First-principles data

Calculations on S_i diffusion in W [Im-3m] (under 1 bar each of H2S and H2, as if the solution stayed dilute and no compound formed) with RPBE + harmonic transition-state theory on rescaled r2SCAN geometries and vibrations (remark: not checked against measurements; the barrier differs much at the rougher settings that chose the path) yield a log10 of the permeability in atoms/(m s) (100 °C) of -66.5, a log10 of the permeability in atoms/(m s) (400 °C) of -28.3 and a log10 of the permeability in atoms/(m s) (800 °C) of -10.5.
Calculations on H_i diffusion in HfC [Fm-3m] (no tunneling, under 1 bar of H2, as if the solution stayed dilute and no compound formed) with RPBE + harmonic transition-state theory on rescaled r2SCAN geometries and vibrations (remark: not checked against measurements) yield a log10 of the permeability in atoms/(m s) (100 °C) of -2.7, a log10 of the permeability in atoms/(m s) (400 °C) of 6.9 and a log10 of the permeability in atoms/(m s) (800 °C) of 11.4.
Calculations on N_i diffusion in TaC [Fm-3m] (under 1 bar each of NH3 and H2, as if the solution stayed dilute and no compound formed) with r2SCAN+rVV10 + harmonic transition-state theory on rescaled r2SCAN geometries and vibrations (remark: not checked against measurements) yield a log10 of the permeability in atoms/(m s) (100 °C) of -51.3, a log10 of the permeability in atoms/(m s) (400 °C) of -17.8 and a log10 of the permeability in atoms/(m s) (800 °C) of -2.1.
Calculations on H_i diffusion in NbAl3 [I4/mmm] (no tunneling, in the fastest direction, within the (001) plane, under 1 bar of H2, as if the solution stayed dilute and no compound formed) with r2SCAN+rVV10 + harmonic transition-state theory on rescaled r2SCAN geometries and vibrations (remark: not checked against measurements) yield a log10 of the permeability in atoms/(m s) (100 °C) of 5.8, a log10 of the permeability in atoms/(m s) (400 °C) of 11.9 and a log10 of the permeability in atoms/(m s) (800 °C) of 14.6.
With PBEsol + harmonic transition-state theory on rescaled r2SCAN geometries and vibrations, we obtain for O_i diffusion in CuAl2 [I4/mcm] (in the fastest direction, along [001], under 1 bar each of H2O and H2, as if the solution stayed dilute and no compound formed) (remark: not checked against measurements; beyond the dilute limit, so only a formal value) a log10 of the permeability in atoms/(m s) (100 °C) of 21.9, a log10 of the permeability in atoms/(m s) (400 °C) of 21.2 and a log10 of the permeability in atoms/(m s) (800 °C) of 21.0.
Calculations on I_i diffusion in Rh [Fm-3m] (on the way I takes a site of Rh and pushes that atom out, under 1 bar each of HI and H2, as if the solution stayed dilute and no compound formed) with r2SCAN + harmonic transition-state theory (remark: not checked against measurements; the small cell strains the interstitial, raising its energy; the small cell strains the saddle, raising its energy; one saddle of the network is mostly a move of host atoms, with an assumed prefactor; the barrier differs much at the rougher settings that chose the path) yield a log10 of the permeability in atoms/(m s) (100 °C) of -108.9, a log10 of the permeability in atoms/(m s) (400 °C) of -52.5 and a log10 of the permeability in atoms/(m s) (800 °C) of -26.4.
Calculations on O_i diffusion in RhSi [Pnma] (in the fastest direction, along [010], under 1 bar of O2, as if the solution stayed dilute and no compound formed) with PBEsol + harmonic transition-state theory on rescaled r2SCAN geometries and vibrations (remark: not checked against measurements; rough, as the barrier is comparable to kT) yield a log10 of the permeability in atoms/(m s) (100 °C) of 10.7, a log10 of the permeability in atoms/(m s) (400 °C) of 13.7 and a log10 of the permeability in atoms/(m s) (800 °C) of 15.2.
Calculations on F_i diffusion in Ni2Si [Pnma] (in the fastest direction, along [010], under 1 bar of F2, as if the solution stayed dilute and no compound formed) with r2SCAN+rVV10 + harmonic transition-state theory on rescaled r2SCAN geometries and vibrations (remark: not checked against measurements) yield a log10 of the permeability in atoms/(m s) (100 °C) of -1.7, a log10 of the permeability in atoms/(m s) (400 °C) of 6.9 and a log10 of the permeability in atoms/(m s) (800 °C) of 11.0.
Calculations on H_i diffusion in MoP [P-6m2] (no tunneling, in the fastest direction, along [001], under 1 bar of H2, as if the solution stayed dilute and no compound formed) with RPBE + harmonic transition-state theory on rescaled r2SCAN geometries and vibrations (remark: not checked against measurements) yield a log10 of the permeability in atoms/(m s) (100 °C) of -7.0, a log10 of the permeability in atoms/(m s) (400 °C) of 4.7 and a log10 of the permeability in atoms/(m s) (800 °C) of 10.2.
With r2SCAN+rVV10 + harmonic transition-state theory on rescaled r2SCAN geometries and vibrations, we obtain for O_i diffusion in RuAl [Pm-3m] (under 1 bar of O2, as if the solution stayed dilute and no compound formed) (remark: not checked against measurements; beyond the dilute limit, so only a formal value) a log10 of the permeability in atoms/(m s) (100 °C) of 8.4, a log10 of the permeability in atoms/(m s) (400 °C) of 12.7 and a log10 of the permeability in atoms/(m s) (800 °C) of 14.8.
With PBEsol + harmonic transition-state theory on rescaled r2SCAN geometries and vibrations, we obtain for H_i diffusion in ZrB2 [P6/mmm] (no tunneling, in the fastest direction, within the (001) plane, under 1 bar of H2, as if the solution stayed dilute and no compound formed) (remark: not checked against measurements) a log10 of the permeability in atoms/(m s) (100 °C) of -5.0, a log10 of the permeability in atoms/(m s) (400 °C) of 5.7 and a log10 of the permeability in atoms/(m s) (800 °C) of 10.6.
Calculations on O_i diffusion in Ag [Fm-3m] (under 1 bar each of H2O and H2, as if the solution stayed dilute and no compound formed) with r2SCAN + harmonic transition-state theory (remark: this method missed its lab check on diffusivities) yield a log10 of the permeability in atoms/(m s) (100 °C) of -18.3, a log10 of the permeability in atoms/(m s) (400 °C) of -0.9 and a log10 of the permeability in atoms/(m s) (800 °C) of 7.3.
Calculations on C_i diffusion in ZrN [Fm-3m] (at rest C takes a site of N and pushes that atom out, under 1 bar each of CH4 and H2, as if the solution stayed dilute and no compound formed) with r2SCAN+rVV10 + harmonic transition-state theory on rescaled r2SCAN geometries and vibrations (remark: not checked against measurements) yield a log10 of the permeability in atoms/(m s) (100 °C) of -67.7, a log10 of the permeability in atoms/(m s) (400 °C) of -25.1 and a log10 of the permeability in atoms/(m s) (800 °C) of -5.1.
With RPBE + harmonic transition-state theory on rescaled r2SCAN geometries and vibrations, we obtain for Cl migration by the interstitial mechanism in TiAl3 [I4/mmm] (in the fastest direction, within the (001) plane, under 1 bar each of HCl and H2, as if the solution stayed dilute and no compound formed) (remark: not checked against measurements) a log10 of the permeability in atoms/(m s) (100 °C) of -50.1, a log10 of the permeability in atoms/(m s) (400 °C) of -20.1 and a log10 of the permeability in atoms/(m s) (800 °C) of -6.2.
Calculations on N_i diffusion in OsAl [Pm-3m] (under 1 bar each of NH3 and H2, as if the solution stayed dilute and no compound formed) with r2SCAN + harmonic transition-state theory (remark: not checked against measurements) yield a log10 of the permeability in atoms/(m s) (100 °C) of -24.6, a log10 of the permeability in atoms/(m s) (400 °C) of -2.8 and a log10 of the permeability in atoms/(m s) (800 °C) of 7.5.
Calculations on Ar_i diffusion in Cu [Fm-3m] (at rest Ar takes a site of Cu and pushes that atom out, under 1 bar of Ar, as if the solution stayed dilute and no compound formed) with r2SCAN + harmonic transition-state theory (remark: not checked against measurements; the small cell strains the interstitial, raising its energy; the small cell strains the saddle, raising its energy; reaching this path from the most stable site may cost more) yield a log10 of the permeability in atoms/(m s) (100 °C) of -114.4, a log10 of the permeability in atoms/(m s) (400 °C) of -56.2 and a log10 of the permeability in atoms/(m s) (800 °C) of -29.2.